Calculations on an atomically thin sheet of BN (in-plane strain: +2.25%, biaxial) with GFN1-xTB (tight binding) (remark: without LO-TO splitting) yield a highest-frequency Γ mode without LO–TO splitting of 1125 1/cm.
Calculations on CO4Si (Cmmm, orthorhombic) (P = 20 GPa) with r2SCAN+rVV10 yield a volume per atom of 6.6 Å³/atom.